{"compound": "amorphous HfO2 with 6.7 OH per 100 Å² of surface", "system": "reaction C8H18O3P* + H2O → OctPO3H2 + OH* at a full inhibitor layer of octylphosphonic acid (bound by OctPO3H2 + OH* → PC8H17O3* + H* + H2O; 5.0 per nm²), 1.19 nm² supercell", "method": "r²SCAN+rVV10", "remark": "this method missed its lab check on layers' densities and losses; one patch of a glass that a learned potential made; other bonds change too", "reaction energy from the separated reactants to the adsorbed products [eV]": 0.28, "reaction energy to the fully separated products, referenced to the separated reactants [eV]": 1.63, "by-product desorption energy [eV]": 1.35}
{"compound": "α-cristobalite SiO2(101) surface with a single-silanol density of 4.9 nm⁻²", "system": "reaction O-H* + Mo(PhEt)2 → O-Mo(PhEt)(PhEt·H)* (Mo(PhEt)2 = bis(ethylbenzene)molybdenum), 1.63 nm² supercell", "method": "r²SCAN+rVV10", "remark": "not checked against measurements", "reaction energy from the separated reactants to the adsorbed products [eV]": -0.70}
{"compound": "bare Cu(111)", "system": "reaction TiBr4 → TiBr3* + Br* at a full inhibitor layer of butanethiol (bound by BuSH → C4H9S* + ½ H2; 6.1 per nm²), 1.48 nm² cell", "method": "r²SCAN+rVV10", "remark": "not checked against measurements; a product has no bond to the surface, and might desorb; includes a rearrangement of the surface; the inhibitors move aside, over an unknown barrier", "reaction energy from the separated reactants to the adsorbed products [eV]": -0.51}
{"compound": "bare Ru(0001)", "system": "reaction [C4H9S]* + AlEt3 → Et* + [C4H9S]AlEt2 (AlEt3 = triethylaluminium) at a full inhibitor layer of butanethiol (bound by BuSH → C4H9S* + ½ H2; 5.7 per nm²), less one molecule per cell,, 1.57 nm² cell", "method": "rev-vdW-DF2//r²SCAN+rVV10", "remark": "not checked against measurements", "reaction energy from the separated reactants to the adsorbed products [eV]": 0.74, "reaction energy to the fully separated products, referenced to the separated reactants [eV]": 1.25}
{"compound": "W(110) (clean surface)", "system": "reaction AlMe3 → C3H8Al* + H* (by C-H scission; AlMe3 = trimethylaluminium) at a full inhibitor layer of butanethiol (bound by BuSH → C4H9S* + ½ H2; 6.1 per nm²), 1.48 nm² supercell", "method": "rev-vdW-DF2//r²SCAN+rVV10", "remark": "not checked against measurements; the inhibitors move aside, over an unknown barrier", "reaction energy from the separated reactants to the adsorbed products [eV]": 1.22}
{"compound": "clean TiN(100)", "system": "reaction LaCp3 → La(C5H5)2* + C5H5* (LaCp3 = tris(cyclopentadienyl)lanthanum), 1.16 nm² supercell", "method": "RPBE//r²SCAN+rVV10", "remark": "not checked against measurements; the path was followed in a higher electronic state", "reaction energy from the separated reactants to the adsorbed products [eV]": 1.65}